Computed values

Si at the Ti site in amorphous HfO2 and amorphous SiO2 between TiN(001) electrodes with 1.7 additional O per nm², in the electrode's outer plane at interface 1 (with the amorphous HfO2), at a site bonded to 5 N + 1 O, 8.6×10¹³ per cm²; DFT (PBEsol) (remark: one site in one model; not checked against measurements); E_form at the electrode EF (vs. Si and hcp Ti) 3.21 eV
N_O in an amorphous-SiO2 stack between TaN(001) electrodes carrying 4.0×10¹⁴ additional O per cm², 9.5 Å from the electrode's outer plane at interface 1, in the amorphous SiO2, at a site bonded to 2 Si, 8.0×10¹³ per cm²; r2SCAN meta-GGA (remark: one site in one model; not checked against measurements); formation energy with EF at the electrode Fermi level, relative to N2 and O2 molecules 4.98 eV